SOGGA11 gives ThBi (space group P63/mmc) a cell volume per atom of 33.8 Å³/atom.

PET-OMAD-S (machine-learned potential) gives Pd₃Ni₃Ag₂AuSn₆ (space group No. 146) (-1% biaxial strain parallel to (101̄0)) a cell volume per atom of 17.5 Å³/atom.

SOGGA predicts that Ta₃V₇FeAl (space group No. 156) has a cell volume per atom of 14.1 Å³/atom.

PET-OMat-S (machine-learned potential) gives Au₃InBi (space group No. 156) a formation energy from the elements of -0.06 eV/atom.